formula  symmetry  case  method  remark  result
tetragonal (P42/nmc) Hf0.5Zr0.5O2 with Sc on 6.25% of the cation sites and compensating vacancies on 1.56% of the O sites  -  clamped to the polar phase's (001) plane at -3% biaxial strain, in its own lowest orientation, one quasi-random Hf15Zr15Sc2O63 cell  HSE06 on r2SCAN+rVV10 geometries  not checked against measurements  theoretical energy gap (counting any defect levels) 5.52 eV
clean (110) facet of Mo  -  reaction C3H7Si* → C3H7* + Si* at a full inhibitor layer of trichloro(propyl)silane (bound by Si(nPr)Cl3 → SiC3H7* + 3 Cl*; 2.0 per nm²), cell footprint 1.54 nm²  rev-vdW-DF2//r2SCAN+rVV10  r2SCAN+rVV10 missed its lab check on layers' densities and losses; other bonds change too; the products may lie far above their lowest places  reaction energy excluding product desorption 1.33 eV
surface reaction NHN_ads → NH_ads + N_ads on single-crystal Ru(10$\bar{1}$1)  -  -  optB88-vdW//rev-vdW-DF2  the same calculation in rev-vdW-DF2 missed its lab check  E$_{TS}$ − E$_{IS}$, with the adsorbed reactant as initial state 0.47 eV
an extra Ru atom in hydrogenated amorphous silicon carbide (SiC:H) with 42% H  -  charge 0, mean over cells' lowest sites  DFT (r2SCAN)  not checked against measurements; the glass is a bond-switching model  E$_{sol}$ (ref. bulk Ru) 0.98 eV; formation energy with μ_Ru set to the energy of an isolated Ru atom -5.29 eV
gas-phase reaction SiH3Cl → SiH2 + HCl  -  -  PBE0-D3(BJ)  -  heat of reaction at 298 K (ΔH, negative if exothermic) 322.8 kJ mol⁻¹; reaction entropy ΔS$_{r}$ (298 K, 1 bar) 143 J/(mol K)
Ba-doped polar orthorhombic HfO$_{2}$ (Pca2₁) with Ba on 3.12% of cation sites and charge-compensating vacancies on 1.56% of O sites  -  σ = 0, Hf$_{31}$BaO$_{63}$ SQS (one configuration), monodomain, direction 1 = longest axis, direction 3 = +P defined from the fluorite structure  DFT (r2SCAN)  not checked against measurements  elastic constant C$_{44}$ 93 GPa; elastic constant C$_{55}$ 85 GPa; elastic constant C$_{66}$ 122 GPa
α-quartz SiO$_{2}$  P3$_{2}$21  C–F defect pair (C$_{O}$–F$_{i}$), charge 0, spin 1/2, about C1 symmetry, nucleus: F with 1 C at 1.36 Å, part of the defect, 1.36 Å from the atom with the most spin  hybrid DFT (HSE06)  in a test radical the isotropic part was over 25% off the all-electron value  principal fluorine-19 hyperfine coupling closest to zero -79.9 MHz; principal value of A(¹⁹F) with the second-largest magnitude -107 MHz; principal fluorine-19 hyperfine coupling of greatest magnitude 589 MHz; core-electron contribution A$_{1c}$ to the ¹⁹F Fermi contact term -145 MHz
clean silicon (100) surface with p(2×2) dimer buckling  -  band of the twist of CH2 bonded to C and N (mixed with the wag of CH2 bonded to C and N; 4 modes per cell) at the reacting site after the step Hf(NEtMe)4 → Hf(NEtMe)3* + NEtMe*, cell covering 1.2 square nanometres  rev-vdW-DF2  the product may have lower forms  intensity-weighted band centre (harmonic) 1286 1/cm